Computed values

formula & symmetry & case & theory & remark & ∫(ρ↑ − ρ↓) dV over the atom's Voronoi cell [electrons] \\
\hline
monoclinic HfO2 & P21/c & C on O's site next to Ti on Hf's site, charge +1, spin 1/2, on the O site with 3 Hf at a mean 2.08 Å, about C1 symmetry, nucleus: Ti with 1 C at 1.96 Å and 6 O at 1.99 to 2.23 Å, part of the defect, 1.96 Å from the atom with the most spin & r2SCAN on HSE06 geometries & this charge is never the stable one & 0.103 \\